Task: estimate the r2SCAN result for Rb₃P₆N₁₁ [P4₁32, No. 213] (T/K = 600).
Answer: cutoff frequency for 50% of the phonon heat transport in 100 nm grains 171 cm⁻¹ and cutoff frequency for 90% of the phonon heat transport in 100 nm grains 764 cm⁻¹

Q: What does r2SCAN give for RhVO4 [Cmcm] (at 300 K)?
A: The cutoff frequency for 50% of the phonon heat transport in 100 nm grains is 110 cm⁻¹ and the cutoff frequency for 90% of the phonon heat transport in 100 nm grains is 273 cm⁻¹.

Task: estimate the r2SCAN result for Mg15ZnO16 [P4/mmm] (at 600 K).
Answer: cutoff frequency for 50% of the phonon heat transport in 100 nm grains 218 cm⁻¹ and cutoff frequency for 90% of the phonon heat transport in 100 nm grains 455 cm⁻¹

Q: What does r2SCAN+U give for AgNiAuF₆ (silver nickel gold fluoride) [P3̄1c, No. 163] (T/K = 300)?
A: The cutoff frequency for 50% of the phonon heat transport in 100 nm grains is 43 cm⁻¹ and the cutoff frequency for 90% of the phonon heat transport in 100 nm grains is 122 cm⁻¹.

Q: What does r2SCAN+rVV10 give for defect chalcopyrite mercury selenogallate (T/K = 300)?
A: The cutoff frequency for 50% of the phonon heat transport in 100 nm grains is 34 cm⁻¹ and the cutoff frequency for 90% of the phonon heat transport in 100 nm grains is 87 cm⁻¹.

Q: What does r2SCAN+rVV10 give for MgAl₂Se₄ (magnesium aluminum selenide) [I4̄2m, No. 121] (T/K = 300)?
A: The cutoff frequency for 50% of the phonon heat transport in 100 nm grains is 68 cm⁻¹ and the cutoff frequency for 90% of the phonon heat transport in 100 nm grains is 120 cm⁻¹.

Task: estimate the r2SCAN result for Sr3MgGe2 [Ibam] (at 300 K).
Answer: cutoff frequency for 50% of the phonon heat transport in 100 nm grains 47 cm⁻¹ and cutoff frequency for 90% of the phonon heat transport in 100 nm grains 130 cm⁻¹

Q: What does r2SCAN give for LaPtAlO₆ (lanthanum platinum aluminum oxide) [P312, No. 149] (T/K = 600)?
A: The cutoff frequency for 50% of the phonon heat transport in 100 nm grains is 65 cm⁻¹ and the cutoff frequency for 90% of the phonon heat transport in 100 nm grains is 216 cm⁻¹.

Q: What does r2SCAN+U give for Cs₂LiMnO₄ (cesium lithium manganese oxide) [Cmc2₁, No. 36] (T/K = 300)?
A: The cutoff frequency for 50% of the phonon heat transport in 100 nm grains is 37 cm⁻¹ and the cutoff frequency for 90% of the phonon heat transport in 100 nm grains is 178 cm⁻¹.

Task: estimate the r2SCAN result for Mg₂InCr₃S₈ (magnesium indium chromium sulfide) [R3̄m, No. 166] (T/K = 300).
Answer: cutoff frequency for 50% of the phonon heat transport in 100 nm grains 81 cm⁻¹ and cutoff frequency for 90% of the phonon heat transport in 100 nm grains 221 cm⁻¹

Q: What does r2SCAN give for AuPO₄ (gold(III) phosphate) [C2/c, No. 15] (T/K = 300)?
A: The cutoff frequency for 50% of the phonon heat transport in 100 nm grains is 68 cm⁻¹ and the cutoff frequency for 90% of the phonon heat transport in 100 nm grains is 179 cm⁻¹.

Task: estimate the r2SCAN+U result for Cd2Mn3O8 [C2/m] (at 300 K).
Answer: cutoff frequency for 50% of the phonon heat transport in 100 nm grains 86 cm⁻¹ and cutoff frequency for 90% of the phonon heat transport in 100 nm grains 332 cm⁻¹

Q: What does r2SCAN+U give for V3OF5 [C2/m] (at 600 K)?
A: The cutoff frequency for 50% of the phonon heat transport in 100 nm grains is 99 cm⁻¹ and the cutoff frequency for 90% of the phonon heat transport in 100 nm grains is 228 cm⁻¹.

Q: What does r2SCAN+U give for Sr₂Ni(BO₃)₂ [C2/m, No. 12] (T/K = 300)?
A: The cutoff frequency for 50% of the phonon heat transport in 100 nm grains is 81 cm⁻¹ and the cutoff frequency for 90% of the phonon heat transport in 100 nm grains is 245 cm⁻¹.

Q: What does r2SCAN give for Ca₆HfO₈ (calcium hafnium oxide) [Fm3̄m, No. 225] (T/K = 600)?
A: The cutoff frequency for 50% of the phonon heat transport in 100 nm grains is 87 cm⁻¹ and the cutoff frequency for 90% of the phonon heat transport in 100 nm grains is 260 cm⁻¹.

Q: What does r2SCAN give for AgInW₂O₈ (silver indium tungsten oxide) [P2/c, No. 13] (T/K = 300)?
A: The cutoff frequency for 50% of the phonon heat transport in 100 nm grains is 63 cm⁻¹ and the cutoff frequency for 90% of the phonon heat transport in 100 nm grains is 310 cm⁻¹.

Task: estimate the r2SCAN result for RhPS [P2₁3, No. 198] (T/K = 600).
Answer: cutoff frequency for 50% of the phonon heat transport in 100 nm grains 115 cm⁻¹ and cutoff frequency for 90% of the phonon heat transport in 100 nm grains 273 cm⁻¹

Q: What does r2SCAN give for CaB4O7 [Pmn21] (at 600 K)?
A: The cutoff frequency for 50% of the phonon heat transport in 100 nm grains is 269 cm⁻¹ and the cutoff frequency for 90% of the phonon heat transport in 100 nm grains is 737 cm⁻¹.

Q: What does r2SCAN give for HfFeRhAl [F-43m] (at 300 K)?
A: The cutoff frequency for 50% of the phonon heat transport in 100 nm grains is 90 cm⁻¹ and the cutoff frequency for 90% of the phonon heat transport in 100 nm grains is 184 cm⁻¹.

Q: What does r2SCAN+U give for double perovskite Ca₂NiWO₆ (T/K = 600)?
A: The cutoff frequency for 50% of the phonon heat transport in 100 nm grains is 78 cm⁻¹ and the cutoff frequency for 90% of the phonon heat transport in 100 nm grains is 277 cm⁻¹.

Task: estimate the r2SCAN result for CuZnCr4Se8 [F-43m] (at 300 K).
Answer: cutoff frequency for 50% of the phonon heat transport in 100 nm grains 62 cm⁻¹ and cutoff frequency for 90% of the phonon heat transport in 100 nm grains 132 cm⁻¹

Q: What does r2SCAN give for Ba₂Sn₃O₈ (barium tin oxide) [C2/m, No. 12] (T/K = 300)?
A: The cutoff frequency for 50% of the phonon heat transport in 100 nm grains is 63 cm⁻¹ and the cutoff frequency for 90% of the phonon heat transport in 100 nm grains is 204 cm⁻¹.

Q: What does r2SCAN+rVV10 give for Rb₄LaCe₃S₈ (rubidium lanthanum cerium sulfide) [R3̄m, No. 166] (T/K = 300)?
A: The cutoff frequency for 50% of the phonon heat transport in 100 nm grains is 57 cm⁻¹ and the cutoff frequency for 90% of the phonon heat transport in 100 nm grains is 111 cm⁻¹.

Q: What does r2SCAN give for Ba2CuZn2P3 [P63/mmc] (at 300 K)?
A: The cutoff frequency for 50% of the phonon heat transport in 100 nm grains is 67 cm⁻¹ and the cutoff frequency for 90% of the phonon heat transport in 100 nm grains is 109 cm⁻¹.

Q: What does r2SCAN+U give for Mg₂NiF₆ (magnesium nickel fluoride) [P4₂/mnm, No. 136] (T/K = 300)?
A: The cutoff frequency for 50% of the phonon heat transport in 100 nm grains is 123 cm⁻¹ and the cutoff frequency for 90% of the phonon heat transport in 100 nm grains is 276 cm⁻¹.

Q: What does r2SCAN give for epsilon-Ag2V4O11 [C2/m] (at 300 K)?
A: The cutoff frequency for 50% of the phonon heat transport in 100 nm grains is 132 cm⁻¹ and the cutoff frequency for 90% of the phonon heat transport in 100 nm grains is 546 cm⁻¹.

Task: estimate the r2SCAN+U result for Sm₂MnTiO₆ (samarium manganese titanium oxide) [P2₁/c, No. 14] (T/K = 300).
Answer: cutoff frequency for 50% of the phonon heat transport in 100 nm grains 66 cm⁻¹ and cutoff frequency for 90% of the phonon heat transport in 100 nm grains 227 cm⁻¹

Task: estimate the r2SCAN+U result for Ag₂Ni₃F₈ (silver nickel fluoride) [C2/m, No. 12] (T/K = 300).
Answer: cutoff frequency for 50% of the phonon heat transport in 100 nm grains 46 cm⁻¹ and cutoff frequency for 90% of the phonon heat transport in 100 nm grains 205 cm⁻¹

Q: What does r2SCAN+U give for Ba₄NiSbO₈ [Cmmm, No. 65] (T/K = 600)?
A: The cutoff frequency for 50% of the phonon heat transport in 100 nm grains is 58 cm⁻¹ and the cutoff frequency for 90% of the phonon heat transport in 100 nm grains is 281 cm⁻¹.

Q: What does r2SCAN+rVV10 give for BSeF [P3m1, No. 156] (T/K = 600)?
A: The cutoff frequency for 50% of the phonon heat transport in 100 nm grains is 81 cm⁻¹ and the cutoff frequency for 90% of the phonon heat transport in 100 nm grains is 163 cm⁻¹.

Task: estimate the r2SCAN result for Li₅ReN₄ (lithium rhenium nitride) [Pmmn, No. 59] (T/K = 600).
Answer: cutoff frequency for 50% of the phonon heat transport in 100 nm grains 75 cm⁻¹ and cutoff frequency for 90% of the phonon heat transport in 100 nm grains 277 cm⁻¹

Task: estimate the r2SCAN result for AuInCr4S8 [F-43m] (at 300 K).
Answer: cutoff frequency for 50% of the phonon heat transport in 100 nm grains 134 cm⁻¹ and cutoff frequency for 90% of the phonon heat transport in 100 nm grains 209 cm⁻¹